Calculated properties

1. MgCaCl2Br2 (Cm): PBE+D3(BJ) mean bond length between the Ca site and its 6 nearest neighbours 2.794 Å
2. CaHfTa2O8 (P2): DFT (PBE) mean bond length between the Ca site and its 6 nearest neighbours 2.333 Å
3. MgCaCl4 (P2/m): PBE+D3(BJ) mean bond length between the Ca site and its 6 nearest neighbours 2.713 Å
4. Rb2SrCaBr6 (P21/c): DFT (PBE) mean bond length between the Ca site and its 6 nearest neighbours 2.943 Å